compound  symmetry  functional  remark  bulk elastic modulus [GPa]
Ta3Nb3Sn2  Pmm2  PET-OMat-S (machine-learned potential)  -  159
Ag2AlGaTe4  I-4  PET-OMAD-S+D3(BJ) (machine-learned potential)  -  53
trigonal TaNbC  No. 156  PBEsol  -  253
rhombohedral ordered In$_{0.5}$Ga$_{0.5}$Se  No. 160  LDA  -  34
CoNiTi2O6  R3  CHGNet 0.3.0 (machine-learned potential)  not the ground state  129
trigonal ordered Mg$_{0.25}$Hg$_{0.75}$S  No. 156  MACE-MPA-0 (machine-learned potential)  -  49
monoclinic ordered Sn$_{0.25}$Ge$_{0.75}$F$_{2}$  No. 5  PBE  -  7
orthorhombic ordered BiOI$_{0.5}$Br$_{0.5}$  No. 31  PBEsol  -  34
tetragonal Rb$_{4}$F$_{2}$BrCl  No. 83  PBE  -  14
rhombohedral Al$_{4}$C$_{2}$Si  No. 166  PET-OMAD-S (machine-learned potential)  -  120
cubic ordered AlAs$_{0.25}$P$_{0.75}$  No. 215  LAK  -  86
VCrSe2  P-3m1  SevenNet-0 (machine-learned potential)  not the ground state  36
monoclinic LiCuO$_{2}$  No. 12  r²SCAN+D3(BJ)-ATM  -  96
cubic Ag$_{3}$CuI$_{4}$  No. 215  PET-MAD-S 1.6 (machine-learned potential)  -  31
monoclinic ordered Sb$_{2}$Se$_{0.5}$Te$_{2.5}$  No. 12  PET-OMat-S (machine-learned potential)  doubtful: it relaxed to a cell whose proportions differ from the given one's by over 8%  17
monoclinic Ta$_{3}$Ti$_{2}$C$_{5}$  No. 12  PET-OMAD-S (machine-learned potential)  -  272
orthorhombic Al$_{2}$SnO$_{5}$  No. 63  MACE-MPA-0 (machine-learned potential)  -  174
hexagonal Na$_{2}$LiSn  No. 194  LDA  -  22
HfPtSe4  C2/m  PET-MAD-S 1.6+D3(BJ) (machine-learned potential)  -  31
monoclinic ordered Cs$_{1.5}$K$_{0.5}$Se$_{3}$  No. 8  PET-MAD-S 1.6 (machine-learned potential)  -  12
orthorhombic ordered In$_{0.2}$Ga$_{0.2}$Al$_{0.6}$As  No. 44  PET-OMAD-S (machine-learned potential)  -  64
NaSbTeSe  P2/m  MACE-MPA-0+D3(BJ) (machine-learned potential)  -  36
trigonal TiMoN$_{2}$  No. 164  PBEsol  -  335
monoclinic KMnS$_{2}$  No. 15  PBE  -  23
L12 LaPb$_{3}$  No. 221  PET-OMat-S (machine-learned potential)  -  44
orthorhombic ordered Zr$_{0.25}$Hf$_{0.75}$O$_{2}$  No. 21  PBE  -  182
monoclinic ordered Ta$_{0.5}$Nb$_{0.5}$As$_{0.5}$P$_{0.5}$  No. 7  PBEsol  -  198
Ta6In5  P63/mmc  SevenNet-0 (machine-learned potential)  -  123
tetragonal NiCuAl$_{2}$  No. 123  PBE  -  137
rhombohedral In$_{2}$CS  No. 160  PBE  -  63
orthorhombic TaMoS$_{4}$  No. 59  LDA  -  67
rhombohedral Cs$_{2}$HF  No. 166  PET-MAD-S 1.6 (machine-learned potential)  -  15